{"formula": "ordered In₀.₆₂₅Al₀.₃₇₅As", "sg": "R3m", "xc": "PBEsol", "minimum optical phonon frequency ω_min at the Γ point (imaginary modes negative) [cm^-1]": 24.58, "κl,avg (300 K) [W/(m·K)]": 12.81, "phonon thermal conductivity perpendicular to the c-axis at 300 K [W/(m·K)]": 14.91, "κL,c(300 K) [W/(m·K)]": 8.613, "κl,avg (300 K, no isotope scattering) [W/(m·K)]": 12.82}
{"formula": "ZrTi2CdIn2", "sg": "I4/mmm", "case": "on the lattice of ZrTi2ZnIn2", "xc": "r2SCAN", "minimum optical phonon frequency ω_min at the Γ point (imaginary modes negative) [cm^-1]": 84.00}